Computed values

When cubic ordered CdSe0.25S0.75 in P-43m is calculated with revPBE, the ΔH_mix relative to CdS (F-43m) and CdSe (F-43m) is 4.834 meV atom⁻¹.